First-principles data

CaSn3Se4 [Pm-3m]
functional: DFT-PBEsol
remark: doubtful
energy of mixing from SnSe and CaSe in the Fm-3m structure: 12.56 meV/atom

orthorhombic Y₂PdZnAl₄ [Amm2, No. 38]
functional: hybrid DFT (HSE06)
remark: doubtful: it includes the strain energy of another functional's geometry
formation energy: -0.70 eV per atom

trigonal Ga₄In₂PSb₅ [P3m1, No. 156], biaxial ε_∥ = -1.2%, (112̄0) plane
functional: MACE-MPA-0 (machine-learned potential)
lowest optical phonon at the zone centre (negative if imaginary): 24.84 cm⁻¹

Sr3Ca3PbS8 [R-3m]
functional: SevenNet-0 (machine-learned potential)
formation energy: -1.70 eV per atom